| Formula | Space group | System | Theory | Result |
|---|---|---|---|---|
| layered perovskite Rb₂NiF₄ | - | ferromagnetic alignment | WC | calculated Eg 0.60 eV |
| W₂Ru₂Cu₃Ni | Fmmm, #69 | - | r2SCAN+rVV10 | electronic DOS in a window of about ±0.4 eV centered on the Fermi energy 0.705 states/eV per atom |
| SrIn | R-3m, #166 | initial structure: CuPt type | HSE12s | electronic DOS in a window of about ±0.2 eV centered on the Fermi energy 0.751 states/eV per atom; mean Fermi velocity ⟨vF⟩ 5.396 10⁵ m/s; Hill-averaged shear modulus GH 8.41 GPa; Hill-averaged Young's modulus 22.50 GPa; stiffness matrix element C11 32.49 GPa; stiffness matrix element C12 14.96 GPa |
| Sc₅NiAg₄ | P4/mmm, #123 | - | HSE06 | electronic DOS in a window of about ±0.2 eV centered on the Fermi energy 0.595 states/eV per atom |